{"compound": "SbAs3Ag4Se8", "space_group": "R-3m", "method": "PET-OMat-S (machine-learned potential)", "Hill shear modulus [GPa]": 19.92, "Young's modulus (Voigt–Reuss–Hill average) [GPa]": 53.88, "elastic stiffness c11 [GPa]": 100.5, "elastic stiffness c12 [GPa]": 45.05, "elastic stiffness c13 [GPa]": 46.65, "elastic stiffness c33 [GPa]": 74.35}
{"compound": "BaAl3GaO7", "space_group": "No. 173", "method": "DFT-PBEsol", "Hill shear modulus [GPa]": 81.02, "Young's modulus (Voigt–Reuss–Hill average) [GPa]": 207.2, "maximum zone-centre vibrational frequency of the computational cell [1/cm]": 888.1, "energy of mixing ΔE_mix (reference states: BaGa4O7 and BaAl4O7, both in space group P63/m) [meV/atom]": 13.34, "Poisson's ratio from the Hill-averaged bulk and shear moduli": 0.279, "polycrystalline longitudinal elastic wave velocity v_l [km s⁻¹]": 7.533}
{"compound": "Hf4Ti3C2N5", "space_group": "No. 160", "method": "PET-OMat-S (machine-learned potential)", "Hill shear modulus [GPa]": 157.7, "Young's modulus (Voigt–Reuss–Hill average) [GPa]": 388.3, "elastic stiffness c11 [GPa]": 444.8, "elastic stiffness c12 [GPa]": 126.2, "elastic stiffness c13 [GPa]": 149.6, "elastic stiffness c33 [GPa]": 426.1}
{"compound": "Eu2GeAs2", "space_group": "Cmc21", "method": "MACE-MPA-0 (machine-learned potential)", "Hill shear modulus [GPa]": 24.09, "Young's modulus (Voigt–Reuss–Hill average) [GPa]": 61.45, "maximum zone-centre vibrational frequency of the computational cell [1/cm]": 192.2, "Poisson's ratio from the Hill-averaged bulk and shear moduli": 0.276, "polycrystalline longitudinal elastic wave velocity v_l [km s⁻¹]": 3.392, "polycrystalline transverse sound velocity [km s⁻¹]": 1.888}